Calculated properties

* Ne in Im-3m, biaxially strained by +3% in the (001) plane: r2SCAN+D3(BJ) calculated smallest direct gap 13.20 eV; vs experimental value: unstrained Ne (solid, Fm-3m): band gap = 21.42 eV (exciton absorption spectrum)
* PdSiS in Pca2_1: HSE03 calculated smallest direct gap 1.128 eV
* PNO2F6 in C2/m, at a pressure of 2 GPa: r2SCAN+rVV10 calculated smallest direct gap 4.129 eV
* PtZnLa2O6 in R-3: GW (G0W0@PBE) calculated smallest direct gap 3.180 eV
* C10H20N6NiO8S2 in P-1, at a pressure of 0.5 GPa: DSH calculated smallest direct gap 7.166 eV
* SbO2IF8 in P2_1/c: HSE06+D3(BJ) calculated smallest direct gap 4.965 eV
* CsHTe in P21/m, at 1 GPa: DFT-LDA calculated smallest direct gap 1.445 eV
* Ba2LuO3F in P4/nmm: PBE0 calculated smallest direct gap 5.602 eV
* C6H8Br4Hg2N2 in P-1: HSE06+D3(BJ) calculated smallest direct gap 3.940 eV, shear modulus (Hill average) 4.83 GPa, Young's modulus (Hill average) 12.63 GPa, Poisson's ratio (Hill average) 0.307
* ordered Cd0.25Hg0.25Zn0.5Se0.125S0.875 in Pm, +3% [010]/[001] shear strain: M06-SX calculated smallest direct gap 1.840 eV
* Sn2RbAgO3 in R-3m: DD-PBE0 calculated smallest direct gap 1.487 eV, median energy of the optical transitions 4.668 eV
* Sn2As2Te5 in P-3m1: r2SCANh (remark: doubtful) calculated smallest direct gap 0.439 eV
* Ti2La2SiO9 in C2/m: evGW@r2SCAN calculated smallest direct gap 5.671 eV
* BiAgTe in C2/c: r²SCAN calculated smallest direct gap 0.506 eV
* HfAg2SO6 in R3: HSE calculated smallest direct gap 2.511 eV, median energy of the optical transitions 10.97 eV
* NaGaTe2 in I4/mcm: HSEsol calculated smallest direct gap 0.900 eV